First-principles data

Task: estimate the hybrid DFT (HSE06) result for substitutional Zr on the Mg site in MgO (magnesium oxide) (charge +1, spin 1/2, about D4h symmetry, nucleus: Zr with 6 O at 2.10 to 2.18 Å, part of the defect and with the most spin) (remark: hardly checked against measurements for such a metal; much of the isotropic part may be the PAW potential's error; the isotropic part is numerically unsure by about 3 MHz; the orbital term is left out, and may be large; the isotropic part lacks core polarization).
Answer: ⁹¹Zr principal hyperfine coupling constant of smallest magnitude 107 MHz, ⁹¹Zr hyperfine interaction tensor eigenvalue of second-largest magnitude 107 MHz and largest-magnitude principal value of the ⁹¹Zr hyperfine tensor 183 MHz

Q: What does ωB97M-V/SMD//B3LYP-D4 give for the reaction of the OH⁻ anion with SiF$_3$–OSi(OH)$_3$ (model compound for SiO$_2$) that cleaves the Si–O linkage in water (+1 explicit H2O, [etchant] = 1 M, associative route) (remark: this method missed its lab check; with so few waters the separated reactants lie too high, so the etchant seems too reactive)?
A: The Gibbs free energy of the reactant complex relative to the separated reactants at 25 °C is -41.6 kJ mol⁻¹, the free energy of TS1 (Si–O formation with H transfer) relative to the isolated reactants at 25 °C is -36.7 kJ mol⁻¹, the relative free energy ΔG of the adduct IM1 at 25 °C (separated reactants taken as zero) is -115.1 kJ mol⁻¹, the ΔG‡(TS2) with respect to the separated reactants for Si–O bond formation at 25 °C is -84.6 kJ mol⁻¹, the G(INT2, adduct) − G(separated reactants) at 25 °C is -84.8 kJ mol⁻¹ and the G(TS3, Si-O breaking + H transfer) − G(separated reactants) at 25 °C is -26.5 kJ mol⁻¹.

Task: estimate the hybrid DFT (HSE06) result for a defect pair of substitutional Be on the Ga site and substitutional Cl on the O site in beta-gallium oxide (most stable geometry for each charge state) (remark: not checked against measurements).
Answer: relaxation volume ΔV$_{rel}$ of the 0 charge state 0.9 Å^3, strain derivative of the formation energy in charge state 0 under tensile biaxial strain in the (001) plane 81 meV/% and ∂E$_{form}$/∂ε for [100] uniaxial loading with free lateral relaxation, tensile strain positive, charge 0 32 meV/%

Task: estimate the RPBE result for diffusion of the interstitial O along the coincidence interface of tetragonal MoSi2(110) with Si-terminated 3C-SiC(111) (4:9 coincidence cell, rotation angle 0.1°, SiC strained by -2% and -2.3%) (remark: the same calculation in r2SCAN missed its lab check; an idealized interface).
Answer: [$\bar{1}$11] migration barrier 1.88 eV, E$_m$ in the plane, perpendicular to [$\bar{1}$11] 1.88 eV, lowest activation energy for migration along the boundary minus that in the bulk 1.07 eV and migration barrier in the easiest direction minus the bulk's, plus the segregation energy -2.98 eV

Q: What does hybrid DFT (HSE06) give for substitutional Ni on the Y site in C-type yttrium oxide (Y site type: 6 × O at mean 2.28 Å, spin polarization 2 μB at q = -1 and 1 μB at q = -2, metastable minimum used for q = -2) (remark: one vibration describes it poorly; from an extrapolated curve; such values missed their lab check)?
A: The Huang–Rhys factor in charge state -2, starting from the geometry of charge state -1 is 81.

Task: estimate the r2SCAN+rVV10 result for the CF$_2$ adsorption complex on clean Au(111) (coverage 0.86 × 10¹⁴ cm⁻², molecular state) (remark: this method missed its lab check; the real surface's reconstruction is left out).
Answer: electronic adsorption energy ΔE$_{ads}$, exothermic negative -1.41 eV

Task: estimate the DD-PBE0 on HSE06 geometries result for substitutional Cd on the Ga site in GaN (gallium nitride) (charge 0, spin 1/2, about Cs symmetry, nucleus: Ga with 4 N at 1.94 to 1.95 Å, 3.52 Å from the atom with the most spin).
Answer: nuclear quadrupole coupling constant (NQCC) of gallium-69 -1.48 MHz and Voronoi spin population of the atom -0.002 electrons

Task: estimate the PBEsol ΔSCF on r2SCAN+rVV10 geometries result for an N atom (in C4H12HfN2; bonded to 2 C and Hf, and to Ti of the surface) of the adsorbed product of the step Hf(NMe2)3* → Hf(NMe2)2* + NMe2* (earlier: Hf(NMe2)4 dissociates at its bond to NMe2) on pristine TiN (100) facet (at a coverage of 0.86/nm²) (remark: not checked against measurements; the program warned about the relaxation's electronic state; the product may have lower forms).
Answer: vacuum-referenced N 1s binding-energy shift (work function of the adsorbate-free surface added) vs. N bonded to 2 C and Hf in gas-phase tetrakis(dimethylamino)hafnium -1.22 eV

Q: What does ωB97X-D3(BJ) give for the ZrCl$_4$···HN(CH$_3$)$_2$ reactant complex on the gas-phase protonolysis pathway to Zr(N(CH$_3$)$_2$)Cl$_3$ + HCl (spin multiplicity 1)?
A: The Zr–Cl distance (bond broken in the reaction) is 2.35 Å, the Mayer bond order of the Zr–Cl bond broken in the reaction is 1.03, the H–N distance (bond broken in the reaction) is 1.02 Å, the Mayer bond order of the H–N bond broken in the reaction is 0.94, the Zr-N bond distance (bond that forms during the reaction) is 2.43 Å and the Mayer bond order of the new Zr–N bond made by the reaction is 0.36.

Task: estimate the LDA on r2SCAN+rVV10 geometries result for an MFM capacitor at V = 0 (film: Pca21 ZrO$_2$ (001), both electrodes: Al (111)) (8 cation layers thick, fcc Al strained to match the film, abrupt interfaces, single domain, polarization referenced to cubic fluorite) (remark: not checked against measurements; the electrode is strained by up to 6.5%).
Answer: out-of-plane E-field in the film (negative if depolarizing) 1.4 MV/cm

Task: estimate the LAK on r2SCAN geometries result for a Ga atom (bonded to 5 O; 3.99 Å from the defect) at interstitial H (charge +1; as a hydroxyl; nearest metals In at 2.6 Å, In at 2.6 Å, In at 2.8 Å, Ga at 2.8 Å and Ga at 3.0 Å) in amorphous indium gallium oxide with an atomic In:Ga ratio of 2:1 (remark: such values missed their lab check; a learned potential made the glass; the sign means little, as η is near 1).
Answer: ⁷¹Ga C_Q 11.8 MHz

Q: What does r2SCAN on r2SCAN+rVV10 geometries give for an N atom (in C4H12N2Zr; bonded to 2 C and Zr; one of 2 alike) of the adsorbed product of the step O-H* + O-Zr(NMe2)3* → (O)2Zr(NMe2)2* + HNMe2 (earlier: Zr(NMe2)4 binds at O-H and loses NMe2 as HNMe2) on hydroxylated hexagonal La$_2$O$_3$(0001) surface at a coverage of 10.0 OH nm⁻² (at a coverage of 0.83/nm²) (remark: one of several forms of this termination; the surface is metastable, as it has a lower form; the product may have lower forms)?
A: The ground-state partial charge on N from Bader analysis is -1.32 e and the CLS_max − CLS_min for N 1s over like atoms (initial state) is 0.14 eV.

Task: estimate the ωB97M-V/C-PCM//B3LYP-D4 result for the aqueous cleavage of the In-O bond of In(OH)F(H2O)-OIn(OH)2(H2O) (a cluster model of In2O3) by HF2⁻ (3 further explicit waters, etchant at 1 mol/L, a path on which the metal first binds the new group) (remark: this method missed its lab check; includes the metal's uptake of water; the metal may hold too few waters; forms with a further bridge, which can be much lower, were left out).
Answer: Gibbs free energy of the first transition state (In-F bond formation) relative to the separated reactants at 25 °C -76.2 kJ mol⁻¹, ΔG(INT1) at 25 °C relative to separated reactants (scissile bond intact, incoming non-water ligand coordinated to the metal) -122.9 kJ mol⁻¹, ΔG‡(TS2) with respect to the separated reactants for In–F bond formation at 25 °C -86.3 kJ mol⁻¹, free energy of intermediate 2, with the bond unbroken and a new non-aqua ligand on the metal centre, relative to the isolated reactants at 25 °C -134.2 kJ mol⁻¹ and free energy at 25 °C of the third activated complex (cleavage of the In-O bond) with the separated reactants taken as zero -85.5 kJ mol⁻¹

Task: estimate the optB88-vdW//rev-vdW-DF2 result for the reaction MoO2Br2(g) + 9 SiH2I2(g) → MoSi2(s) + 2 SiI3OH(g) + 4 SiHI3(g) + SiBr2(g) + 6 H2(g) (remark: this method missed its lab check, putting depositions too far uphill).
Answer: ZPE-uncorrected reaction energy (electronic energies only) -2.45 eV, reaction free energy ΔG(T = 200 °C, p$_i$ = 1 bar for each gas) -3.61 eV, reaction free energy ΔG(T = 300 °C, p$_i$ = 1 bar for each gas) -3.84 eV and reaction free energy ΔG(T = 400 °C, p$_i$ = 1 bar for each gas) -4.10 eV

Q: What does ωB97M-V//r2SCAN+rVV10 give for the reaction Ga(acac)* + F* + Sn(acac)2(g) → Ga(acac)2* + SnF(acac)(g) at a top Ga atom (originally bonded to 6 F) on GaF$_3$(01$\bar{1}$2) surface at a six-coordinate site (cell area 2.01 nm²) (remark: not checked against measurements; a state may be metastable)?
A: The energy of reaction for ligand uptake is -0.72 eV.

Task: estimate the RPBE result for a substitutional Rh impurity in Pt (platinum) (remark: the same calculation in PBEsol missed its lab check).
Answer: elastic dipole P, with P$_{ij}$ = P δ$_{ij}$ (positive for expansion of the host) -2.3 eV